[PBEsol] orthorhombic ordered Ga0.5Al0.5P [Pmn21], +1.5% isotropic strain within the (001) plane: E_strained − E_unstrained = 3.560 meV per atom, ⟨σ∥⟩ (tension positive) = 1.905 GPa
[rigid-ion Morse (force field)] tetragonal BaTiO3 [P4mm], -2% uniaxial strain along [100] (remark: doubtful): E_strained − E_unstrained = 2.254 meV per atom, σ (uniaxial, tension positive) = -2.867 GPa
[PET-OMat-S (machine-learned potential)] tetragonal BaCaO6Ti2 [P4/mmm], +1.2% isotropic strain within the (110) plane: E_strained − E_unstrained = 3.688 meV per atom, ⟨σ∥⟩ (tension positive) = 3.887 GPa
[PET-OMat-S (machine-learned potential)] HfTi2O6 [C2], +3% shear strain between [010] and [100]: E_strained − E_unstrained = 1.012 meV per atom, shearing stress = 0.499 GPa